compound, symmetry, case, functional, remark, highest phonon wavenumber at q = 0 (without LO–TO splitting) [cm-1]
Cd2Ge3, C2/m, -, r²SCAN, without LO-TO splitting, 196
In₅P₂Sb₃, Immm, -, GGA-PBEsol, without LO-TO splitting, 224
Nb₂MnPt₉, P4/mmm, -, GGA-PBEsol, without LO-TO splitting, 223
Y₄HfPt₅, P4/mmm, -, MACE-MPA-0 (machine-learned potential), without LO-TO splitting, 164
ScInGe, Cmcm, -, GGA-PBEsol, without LO-TO splitting, 226
Ta₂Ir₅Mn, Amm2, -, PET-OMat-S (machine-learned potential), without LO-TO splitting, 229
Ir₃Rh₃Pt₂Al₈, C2/m, -, PET-MAD-S 1.6 (machine-learned potential), doubtful: it relaxed to a cell whose proportions differ from the given one's by over 8%; without LO-TO splitting, 345
C16H6F4N2O2, P21/c, at 4 GPa, HSE06+D3(BJ), doubtful: the cell isn't fully relaxed; without LO-TO splitting, 3478